{"compound": "thortveitite-type In2Ge2O7", "space_group": "C2/m", "system": "-3.6% biaxial strain in the (100) plane", "method": "HSE06 hybrid DFT", "theoretical bandgap [eV]": 4.01, "measured": "unstrained In2Ge2O7 (C2/m): band gap = 4.43 eV"}
{"compound": "monoclinic BiCoHf3", "space_group": "P2_1/m", "method": "SG4", "theoretical bandgap [eV]": 0.00}
{"compound": "trigonal Cd2SSe", "space_group": "P3m1", "method": "HSE06 hybrid DFT", "theoretical bandgap [eV]": 1.45}
{"compound": "RuFeP4", "space_group": "P2/m", "system": "+2% biaxial strain in the (001) plane, other dimensions held", "method": "HSE06 hybrid DFT", "theoretical bandgap [eV]": 1.04}
{"compound": "monoclinic Fe2Mg2Ge2N", "space_group": "C2/m", "method": "r2SCAN meta-GGA", "theoretical bandgap [eV]": 0.00}
{"compound": "monoclinic Ag2AuSb4", "space_group": "C2/m", "method": "HSE06 hybrid DFT", "theoretical bandgap [eV]": 0.00}
{"compound": "orthorhombic ZnBa2O3", "space_group": "Immm", "method": "r2SCAN meta-GGA", "theoretical bandgap [eV]": 1.24}
{"compound": "trigonal HgSb2", "space_group": "P-3m1", "method": "WC", "theoretical bandgap [eV]": 0.00}
{"compound": "trigonal Al2Cd2S2Se3", "space_group": "P-3m1", "method": "HSE06+D3(BJ)", "theoretical bandgap [eV]": 1.60}
{"compound": "monoclinic Ag2SbGaTe4", "space_group": "C2", "method": "HLE16", "theoretical bandgap [eV]": 0.98}
{"compound": "Hg3Zn3SSe5", "space_group": "P3m1", "system": "+1.2% biaxial strain in the (0001) plane", "method": "DFT (PBEsol)", "theoretical bandgap [eV]": 0.00}
{"compound": "hexagonal GaIn2Mg3Ba3", "space_group": "P-62m", "method": "TM", "theoretical bandgap [eV]": 0.00}
{"compound": "B1 lanthanum mononitride", "system": "at 3 GPa", "method": "revPBE0", "theoretical bandgap [eV]": 1.41}
{"compound": "NiAs-type BaO", "space_group": "P63/mmc", "method": "DFT (PBEsol)", "theoretical bandgap [eV]": 2.43, "measured": "BaO (Fm-3m): band gap = 3.9 eV"}
{"compound": "ScHfNO2", "space_group": "I212121", "system": "+2% biaxial strain in the (001) plane", "method": "HSE06 hybrid DFT", "theoretical bandgap [eV]": 3.48}
{"compound": "hexagonal barium digermanide (BaGe2)", "space_group": "P6/mmm", "system": "on the lattice of BaSi2", "method": "HSE06 hybrid DFT", "theoretical bandgap [eV]": 0.00, "measured": "unstrained BaGe2 (orthorhombic, Pnma): band gap = 1.0 eV"}